DFT-PBEsol gives AgTeS<sub>2</sub> in Pmn2<sub>1</sub>, no. 31 (under 4 GPa) a calculated band gap of 0.00 eV.

PET-OMAD-S (machine-learned potential) gives Mg<sub>3</sub>SeTe<sub>2</sub> in P-3m1, no. 164 a bulk modulus of 53 GPa.

BLYP gives Pd<sub>2</sub>Sn<sub>3</sub> in P6<sub>3</sub>/mmc, no. 194 (ε<sub>biax</sub> = -4.5% in the (10-10) plane, all other strains zero) a density of states within about 0.2 eV of the Fermi level of 0.293 states/eV per atom.

DFT-PBEsol gives Rb<sub>2</sub>AgLuF<sub>6</sub> in Fm-3m, no. 225 an elastic constant C44 of 7.72 GPa, a Poisson's ratio (Hill average) of 0.389, a longitudinal speed of sound in a polycrystal of 3.449 km/s, a transverse speed of sound in a polycrystal of 1.470 km/s and an elastic Debye temperature of 187.8 K.

DFT (LDA) predicts that MnCo2Sn in Fm-3m has a density of states within about 0.2 eV of the Fermi level of 0.349 states/eV per atom, a mean Fermi velocity of 5.092 10⁵ m/s, a spin polarisation near the Fermi level of 76.69 % and a largest spin moment on one atom of 3.104 μB. As measured, it has an ordered moment of 3.6 μB (L2_1, for Mn).

DFT-PBEsol gives Ti7In4 in R-3m (+0.5% uniaxial strain along [0001]) a density of states within about 0.4 eV of the Fermi level of 1.342 states/eV per atom, a spin polarisation near the Fermi level of -2.45 %, an energy relative to the unstrained cell of 0.139 meV/atom and a uniaxial stress, positive in tension of 0.932 GPa.

DFT-PBEsol predicts that Y<sub>2</sub>Co<sub>4</sub>SiGe in Amm2, no. 38 (non-spin-polarized) has a calculated band gap of 0.00 eV.

LC-ωPBE gives Y<sub>3</sub>Ta<sub>2</sub>N<sub>5</sub>O<sub>2</sub> in I4/mmm, no. 139 a calculated band gap of 6.53 eV.